ZrPtS2Se2 (Pm), sheet, 2 layers by rev-vdW-DF2 (remark: doubtful) => CBM effective mass 0.43 m0
Hf₃S₃TeSe₂ (P31m) by optB88-vdW => CBM effective mass 0.50 m0
InGaAl₄N₆ (Cm) by PBE+D3(BJ) => CBM effective mass 0.27 m0
CsRbScTlCl₆ (F-43m) by PBE => CBM effective mass 1.66 m0
CaTe₂ (Pa-3) by PBE => CBM effective mass 1.03 m0
Sc4In2GaAlN8 (Cm) by PBEsol (remark: doubtful) => CBM effective mass 0.44 m0
Zn₅Se₂Te₃ (R3m) by PBE => CBM effective mass 0.08 m0
SnSi₅C₆ (Pm) by r2SCAN => CBM effective mass 0.29 m0